DFT results

Calculations on a two-dimensional (2D) nanosheet of Hf$_{2}$TiTe$_{6}$ in C2/m (2 layers) with r²SCAN+D3(BJ) yield a cleaving energy of 0.35 J m-2. Calculations on Cu$_{2}$ZnAl$_{2}$ in Pmmn with r²SCAN+rVV10 yield an enthalpy of formation of -0.17 eV atom⁻¹.